DFT results

tetragonal NiCuZnAl (P4mm), with the lattice vectors of PdCuZnAl; MS-PBEl; electronic DOS in a window of about ±0.2 eV centered on the Fermi energy 0.357 states/eV per atom; mean Fermi velocity ⟨vF⟩ 8.026 10⁵ m/s
tetragonal CdSc3Ag2 (P4/mmm); LDA+SOC; electronic DOS in a window of about ±0.2 eV centered on the Fermi energy 0.948 states/eV per atom
1T-TaS2, under biaxial strain of +2.4% in the (0001) plane, other dimensions fixed; TM; electronic DOS in a window of about ±0.2 eV centered on the Fermi energy 0.599 states/eV per atom; mean Fermi velocity ⟨vF⟩ 4.701 10⁵ m/s
hexagonal TaAuAl (P-62m); PBEsol; electronic DOS in a window of about ±0.2 eV centered on the Fermi energy 0.664 states/eV per atom; G_VRH 49.67 GPa; E_VRH 136.5 GPa; C11 235.4 GPa; C12 174.8 GPa; C13 141.8 GPa
HfAgNiAl (P63mc); AM05; electronic DOS in a window of about ±0.2 eV centered on the Fermi energy 0.580 states/eV per atom
trigonal PtCuSb2 (P-3m1); rSCAN; electronic DOS in a window of about ±0.2 eV centered on the Fermi energy 0.320 states/eV per atom; mean Fermi velocity ⟨vF⟩ 8.213 10⁵ m/s
trigonal LaAu2AgGa2 (P-3m1); HSE06; electronic DOS in a window of about ±0.2 eV centered on the Fermi energy 0.457 states/eV per atom
orthorhombic SrPdPt2O6 (Cmmm); GAM; electronic DOS in a window of about ±0.2 eV centered on the Fermi energy 0.207 states/eV per atom
orthorhombic Si3C (Imm2), -3% isotropic strain within the (001) plane; TPSS; electronic DOS in a window of about ±0.2 eV centered on the Fermi energy 0.185 states/eV per atom
rhombohedral Ir2PtAl4 (R-3m); r2SCAN+rVV10+SOC; electronic DOS in a window of about ±0.2 eV centered on the Fermi energy 0.254 states/eV per atom
cubic Pt7Cu (Fm-3m); r2SCAN (remark: doubtful); electronic DOS in a window of about ±0.2 eV centered on the Fermi energy 1.243 states/eV per atom
AgGaSn (Fmmm), on the lattice of CuGaSn; BEEF-vdW; electronic DOS in a window of about ±0.2 eV centered on the Fermi energy 0.383 states/eV per atom